Crystal  System  Method  Remark  Activation energy from the adsorbed reactant [eV]  Activation barrier for the back reaction starting from separately adsorbed products [eV]
dissociation of adsorbed HCOOH into adsorbed CHOH and O on Ir(211) with 1.6 preadsorbed Cp ligands per nm²  1.82 nm² cell  rev-vdW-DF2  this method missed its lab check on clean surfaces' barriers  0.62  1.27